Calculated properties

## GeTiO4 (C2), on the lattice of GeSiO4
DFT (PBEsol) results
remark: doubtful
avg. NN distance r_NN: 1.752 angstrom

## AgC6F5 (Cmcm, #63), +2.25% [001]/[100] shear strain
HSE06+D3 results
avg. NN distance r_NN: 1.415 angstrom
shortest F nearest-neighbour distance: 1.330 angstrom
distance from F to its farthest first-shell neighbor: 1.345 angstrom

## EuCo4P3 (P4/mmm), on the lattice of EuCu4P3
DFT (PBEsol) results
avg. NN distance r_NN: 2.365 angstrom
mean bond length between the Co site and its 9 nearest neighbours: 2.541 angstrom

## ordered In0.25Ga0.25Al0.5Sb (P222, #16), +3.38% [010]/[100] shear strain
DFT (r2SCAN) results
avg. NN distance r_NN: 2.830 angstrom
shortest Al nearest-neighbour distance: 2.771 angstrom
distance from Al to its farthest first-shell neighbor: 3.186 angstrom

## Sr5Bi2OTe (P4/mmm, #123), lattice fixed to that of Sr5Bi2OSe
hybrid DFT (HSE06) results
avg. NN distance r_NN: 2.955 angstrom
mean bond length between the Te site and its 2 nearest neighbours: 3.149 angstrom

## K2MnGeF6 (R-3, #148), uud state
DFT (PBEsol) results
avg. NN distance r_NN: 2.225 angstrom

## InSn2Sb3 (Cm), on the lattice of AuSn2Sb3
DFT (PBEsol) results
avg. NN distance r_NN: 2.889 angstrom
mean bond length between the In site and its 4 nearest neighbours: 2.846 angstrom

## L12 TaCo3 (Pm-3m, #221), +1.5% [001]/[110] shear strain
DFT (r2SCAN) results
avg. NN distance r_NN: 2.534 angstrom
shortest Ta nearest-neighbour distance: 2.534 angstrom
distance from Ta to its farthest first-shell neighbor: 2.561 angstrom

## ordered RhSbSe0.25S0.75 (R3, #146), (0001) biaxial strain, ε_∥ = +3%, ε_⊥ = 0
hybrid DFT (HSE06) results
avg. NN distance r_NN: 2.522 angstrom
shortest Sb nearest-neighbour distance: 2.528 angstrom
distance from Sb to its farthest first-shell neighbor: 2.631 angstrom

## Fe2Pt3Pd7 (C2/m, #12), +1.8% [010]/[100] shear strain
DFT (PBEsol) results
avg. NN distance r_NN: 2.677 angstrom
shortest Pt nearest-neighbour distance: 2.653 angstrom
distance from Pt to its farthest first-shell neighbor: 2.777 angstrom

## Lu4ZrAg5 (P4/mmm, #123), lattice fixed to that of Sc4ZrAg5
DFT (r2SCAN) results
avg. NN distance r_NN: 2.955 angstrom
mean bond length between the Lu site and its 8 nearest neighbours: 2.966 angstrom

## MoSn3Se8 (P3m1, #156), lattice fixed to that of MoSn3S8
rev-vdW-DF2 results
avg. NN distance r_NN: 2.642 angstrom
mean bond length between the Se site and its 3 nearest neighbours: 2.643 angstrom